| Formula | Space group | Functional | Electronic density of states at the Fermi level N(E_F) [per eV per atom] |
|---|---|---|---|
| Y5IrAu2 | Pbam | r2SCAN meta-GGA | 0.80 |
| Sr2Zn5In | Cmcm | r2SCAN meta-GGA | 0.54 |
| Y2AuIn | P4/mmm | r2SCAN meta-GGA | 0.57 |
| Cu1 Rh2 Zr1 | Fm-3m | r2SCAN meta-GGA | 0.79 |